## N3≡Ga• + OH near the polar-face SiO₂/GaN interface, d = 0.7 Å into GaN, interface 1: Ga-polar GaN(0001)/SiO₂
HISS results
remark: one site in one model; the site was built around H, so may be tight; a lower structure may be missing; the passivant also bonds to other atoms; its depth differs with its charge; not checked against measurements
binding energy (positive if bound) relative to a free OH radical, Fermi level at the VBM of GaN: 1.18 eV
E_b relative to an isolated OH radical (positive if bound), E_F at midgap of GaN: 3.21 eV